Calculations on Ta solute at the Σ13(510)[001] symmetric tilt grain boundary of fcc Cu (number of solute atoms per unit GB area = 1.02 nm⁻²) with PBEsol (remark: the same calculation in r2SCAN missed its lab check) yield a segregation energy at the most stable site, relative to the most stable site in bulk Cu (negative = bound) of -1.09 eV.